At the HISS level, near-interface V_O for SiO₂ on the polar c-plane faces of 4H-SiC (d = 5.0 Å into a-SiO₂ from interface 1, 4H-SiC(0001) Si face / a-SiO₂, 2 Si nearest neighbors) (remark: one site in one model; a metastable level in HSE06; the same calculation in HSE06 missed its lab check) shows an E_t − E_v (+2/+1), 4H-SiC of 1.04 eV.